Computed values

Task: estimate the LDA result for CaTi2SnO6 [Fm-3m, no. 225].
Answer: mean electron mass 0.54 m_e

Q: What does optB88-vdW give for Sn3S5Se [P3m1, no. 156] ([0001] axis strained uniaxially by +3%)?
A: The mean electron mass is 0.40 m_e.

Task: estimate the WC result for GeBi3SbS7 [P3m1, no. 156] ((0001)-plane biaxial strain: -2%).
Answer: mean electron mass 0.22 m_e

Task: estimate the r2SCAN+D3(BJ) result for AsI3 [R-3].
Answer: mean electron mass 0.69 m_e

Q: What does PBEsol+SOC give for antifluorite sodium selenide [Fm-3m, no. 225] ((110)-plane biaxial strain: +2%)?
A: The mean electron mass is 0.22 m_e.

Q: What does PBEsol give for ordered Ga0.25Al0.75N [P-43m, no. 215]?
A: The mean electron mass is 0.44 m_e.

Task: estimate the WC result for a sheet of molybdenum diselenide.
Answer: mean electron mass 0.53 m_e

Task: estimate the LDA result for GeSiO4 [Pmn21] (+1.5% shear strain between [001] and [100]).
Answer: mean electron mass 0.39 m_e

Task: estimate the optB86b-vdW result for GaInO3 [C2/m, no. 12].
Answer: mean electron mass 0.19 m_e

Q: What does r2SCAN give for YSc2N3 [P-3m1]?
A: The mean electron mass is 0.22 m_e.

Q: What does r2SCAN give for CaTiO2Se [P3m1] (remark: doubtful)?
A: The mean electron mass is 1.90 m_e.

Q: What does LDA give for ScCu3Se3 [R-3] (remark: doubtful: the result may owe much to the strain of another method's geometry)?
A: The mean electron mass is 0.22 m_e.